DFT results

Formula; Symmetry; System; Functional; Remark; Result
W2Nb; #65; at the lattice parameters of W2Mo; MS2; -; average DOS within approximately ±0.2 eV of the Fermi level 0.422 states/eV per atom
MnPd2Pb; #225; +1.2% biaxial strain parallel to (001); r2SCAN+SOC; -; "average DOS within approximately ±0.2 eV of the Fermi level 0.446 states/eV per atom; largest on-site spin moment 4.233 μ_B; maximum on-site orbital magnetic moment (absolute value) 0.008 μ_B"
W3Mo5; #99; at the lattice parameters of Ta3Mo5; HSEsol+SOC; doubtful; average DOS within approximately ±0.2 eV of the Fermi level 0.385 states/eV per atom
HfZr2Pt3Zn3; Amm2; -; HSE06; -; average DOS within approximately ±0.2 eV of the Fermi level 0.477 states/eV per atom
Ni2RhAl; #123; -; HSE06; doubtful: it relaxed to a cell whose proportions differ from the given one's by over 8%; "average DOS within approximately ±0.2 eV of the Fermi level 0.315 states/eV per atom; electron spin polarization in an energy window around E_F -42.12 %; largest on-site spin moment 0.882 μ_B"
LaAg2Al3; #191; -; HSE06; -; average DOS within approximately ±0.2 eV of the Fermi level 0.201 states/eV per atom
Y4AgAl3; #139; -; LDA; -; average DOS within approximately ±0.2 eV of the Fermi level 0.618 states/eV per atom
Nb2Pt; #140; at the lattice parameters of Nb2Co; r2SCAN; -; "average DOS within approximately ±0.2 eV of the Fermi level 0.874 states/eV per atom; orientationally averaged unscreened plasma frequency 4.047 eV; intraband plasma energy for polarisation parallel to the basal plane 3.974 eV; c-axis unscreened plasma energy 4.189 eV; ρ_0λ averaged over transport directions 10.42 10⁻¹⁶ Ω m²; (ρλ)_ab 10.68 10⁻¹⁶ Ω m²"
WAg; #129; -; HSE06; -; average DOS within approximately ±0.2 eV of the Fermi level 0.310 states/eV per atom
ScTiAuGa; #99; -; HSE06; -; "average DOS within approximately ±0.2 eV of the Fermi level 0.569 states/eV per atom; mean Fermi velocity ⟨v_F⟩ 4.221 10⁵ m/s; shear modulus (VRH average) 48.63 GPa; isotropic Young's modulus in the Voigt–Reuss–Hill (VRH) scheme 127.8 GPa; elastic stiffness constant C11 146.8 GPa; elastic stiffness constant C12 89.95 GPa"
Nb8Cu; #139; -; HSE06; -; average DOS within approximately ±0.2 eV of the Fermi level 0.865 states/eV per atom
NbMoN; P4/nmm; +1% biaxial strain in the (001) plane; HSE06; -; "average DOS within approximately ±0.2 eV of the Fermi level 0.268 states/eV per atom; energy difference ΔE with respect to the unstrained lattice 4.974 meV/atom; direction-averaged in-plane stress σ_ip (positive for tension) 6.657 GPa"